{"formula": "Sr6UO8", "sg": "Fm-3m, #225", "xc": "r2SCAN+U", "principal EFG component Vzz at the Sr site [×10²¹ V/m²]": 5.03, "Sr-site field-gradient asymmetry parameter": 0.58, "magnitude of the Sr quadrupole coupling constant [MHz]": 37.1, "highest zero-field quadrupole resonance frequency of the Sr nuclei [MHz]": 6.01}
{"formula": "FeAl2TeO8", "sg": "Cmmm, #65", "xc": "r2SCAN+U", "principal EFG component Vzz at the Te site [×10²¹ V/m²]": 4.96, "Te-site field-gradient asymmetry parameter": 0.07}
{"formula": "Y2FeAgC", "sg": "P4/mmm, #123", "xc": "DFT-r2SCAN", "principal EFG component Vzz at the C site [×10²¹ V/m²]": -2.06, "C-site field-gradient asymmetry parameter": 0.00}
{"formula": "Li2CaThS4", "sg": "P2/m", "xc": "DFT-r2SCAN", "principal EFG component Vzz at the Ca site [×10²¹ V/m²]": 0.80, "Ca-site field-gradient asymmetry parameter": 0.25, "magnitude of the Ca quadrupole coupling constant [MHz]": 0.788, "highest zero-field quadrupole resonance frequency of the Ca nuclei [MHz]": 0.168, "principal EFG component Vzz at the Th site [×10²¹ V/m²]": -14.9, "Th-site field-gradient asymmetry parameter": 0.99}
{"formula": "Mg2Rh5InB2", "sg": "P4/mbm, #127", "xc": "DFT-r2SCAN", "principal EFG component Vzz at the Mg site [×10²¹ V/m²]": -0.25, "Mg-site field-gradient asymmetry parameter": 0.41, "magnitude of the Mg quadrupole coupling constant [MHz]": 1.19, "highest zero-field quadrupole resonance frequency of the Mg nuclei [MHz]": 0.347, "principal EFG component Vzz at the In site [×10²¹ V/m²]": 3.99, "In-site field-gradient asymmetry parameter": 0.00}
{"formula": "ordered Mg7In0.5Ga0.5", "sg": "P4/mmm, #123", "xc": "DFT-r2SCAN", "principal EFG component Vzz at the In site [×10²¹ V/m²]": 3.40, "In-site field-gradient asymmetry parameter": 0.00, "magnitude of the In quadrupole coupling constant [MHz]": 63.5, "highest zero-field quadrupole resonance frequency of the In nuclei [MHz]": 10.6, "principal EFG component Vzz at the Ga site [×10²¹ V/m²]": 1.32, "Ga-site field-gradient asymmetry parameter": 0.00}
{"formula": "thiospinel Lu2FeS4", "xc": "DFT-r2SCAN", "principal EFG component Vzz at the S site [×10²¹ V/m²]": 4.45, "S-site field-gradient asymmetry parameter": 0.18, "magnitude of the S quadrupole coupling constant [MHz]": 7.47, "highest zero-field quadrupole resonance frequency of the S nuclei [MHz]": 3.75}
{"formula": "SbOF", "sg": "P21/c", "xc": "r2SCAN+rVV10", "principal EFG component Vzz at the Sb site [×10²¹ V/m²]": -37.7, "Sb-site field-gradient asymmetry parameter": 0.12, "magnitude of the Sb quadrupole coupling constant [MHz]": 495, "highest zero-field quadrupole resonance frequency of the Sb nuclei [MHz]": 148, "principal EFG component Vzz at the O site [×10²¹ V/m²]": -9.66, "O-site field-gradient asymmetry parameter": 0.63}
{"formula": "CaScB4", "sg": "P6/mmm, #191", "xc": "DFT-r2SCAN", "principal EFG component Vzz at the Ca site [×10²¹ V/m²]": -3.01, "Ca-site field-gradient asymmetry parameter": 0.00, "magnitude of the Ca quadrupole coupling constant [MHz]": 2.97, "highest zero-field quadrupole resonance frequency of the Ca nuclei [MHz]": 0.637, "principal EFG component Vzz at the Sc site [×10²¹ V/m²]": 1.26, "Sc-site field-gradient asymmetry parameter": 0.00}
{"formula": "Ca3RhAl3Si2", "sg": "P-62m, #189", "xc": "DFT-r2SCAN", "principal EFG component Vzz at the Al site [×10²¹ V/m²]": -1.65, "Al-site field-gradient asymmetry parameter": 0.45, "magnitude of the Al quadrupole coupling constant [MHz]": 5.84, "highest zero-field quadrupole resonance frequency of the Al nuclei [MHz]": 1.69, "principal EFG component Vzz at the Si site [×10²¹ V/m²]": -4.80, "Si-site field-gradient asymmetry parameter": 0.00}
{"formula": "Ca2Mg6Zn", "sg": "C2/m, #12", "xc": "DFT-r2SCAN", "principal EFG component Vzz at the Ca site [×10²¹ V/m²]": -0.41, "Ca-site field-gradient asymmetry parameter": 0.97, "magnitude of the Ca quadrupole coupling constant [MHz]": 0.402, "highest zero-field quadrupole resonance frequency of the Ca nuclei [MHz]": 0.077, "principal EFG component Vzz at the Zn site [×10²¹ V/m²]": -1.96, "Zn-site field-gradient asymmetry parameter": 0.62}
{"formula": "CaCu6Ge2", "sg": "P4/mmm", "xc": "DFT-r2SCAN", "principal EFG component Vzz at the Ca site [×10²¹ V/m²]": -0.14, "Ca-site field-gradient asymmetry parameter": 0.00, "magnitude of the Ca quadrupole coupling constant [MHz]": 0.135, "highest zero-field quadrupole resonance frequency of the Ca nuclei [MHz]": 0.029, "principal EFG component Vzz at the Ge site [×10²¹ V/m²]": 7.37, "Ge-site field-gradient asymmetry parameter": 0.00}
{"formula": "CdAlAsSe", "sg": "R3m, #160", "xc": "r2SCAN+rVV10", "principal EFG component Vzz at the Cd site [×10²¹ V/m²]": -8.47, "Cd-site field-gradient asymmetry parameter": 0.00, "principal EFG component Vzz at the Al site [×10²¹ V/m²]": 1.17, "Al-site field-gradient asymmetry parameter": 0.00, "magnitude of the Al quadrupole coupling constant [MHz]": 4.16, "highest zero-field quadrupole resonance frequency of the Al nuclei [MHz]": 1.25}
{"formula": "SrZnUO5", "sg": "C2/c, #15", "xc": "DFT-r2SCAN", "principal EFG component Vzz at the Sr site [×10²¹ V/m²]": 12.8, "Sr-site field-gradient asymmetry parameter": 0.27, "magnitude of the Sr quadrupole coupling constant [MHz]": 94.5, "highest zero-field quadrupole resonance frequency of the Sr nuclei [MHz]": 15.7, "principal EFG component Vzz at the Zn site [×10²¹ V/m²]": 3.89, "Zn-site field-gradient asymmetry parameter": 0.10}
{"formula": "YPtP", "sg": "P63/mmc", "xc": "DFT-r2SCAN", "principal EFG component Vzz at the P site [×10²¹ V/m²]": -3.68, "P-site field-gradient asymmetry parameter": 0.00}
{"formula": "HfPdAg", "sg": "C2/m, #12", "xc": "DFT-r2SCAN", "principal EFG component Vzz at the Hf site [×10²¹ V/m²]": 2.31, "Hf-site field-gradient asymmetry parameter": 0.61, "magnitude of the Hf quadrupole coupling constant [MHz]": 188, "highest zero-field quadrupole resonance frequency of the Hf nuclei [MHz]": 38.8, "principal EFG component Vzz at the Pd site [×10²¹ V/m²]": -6.78, "Pd-site field-gradient asymmetry parameter": 0.12}